Computed values

Compound & Space group & System & Functional & Result \\
\hline
ThCo2H2 & P6/mmm & - & PBEsol & density of states within about 0.2 eV of the Fermi level 0.656 states/eV per atom; shear modulus (Hill average) 39.18 GPa; Young's modulus (Hill average) 108.7 GPa; elastic constant C11 230.4 GPa; elastic constant C12 170.6 GPa; elastic constant C13 108.6 GPa \\
TlAsGe2N4 & I-4, No. 82 & P = 4 GPa & r²SCAN & density of states within about 0.2 eV of the Fermi level 0.682 states/eV per atom \\
CuTi & P4/nmm, No. 129 & (001) biaxial strain, ε = -1.5% & PBE & density of states within about 0.2 eV of the Fermi level 0.617 states/eV per atom; mean Fermi velocity 3.801 10⁵ m/s; energy relative to the unstrained cell 3.721 meV/atom; mean in-plane stress, positive in tension -2.334 GPa \\
PbTaCSn & P3m1 & - & PBEsol & density of states within about 0.2 eV of the Fermi level 0.642 states/eV per atom \\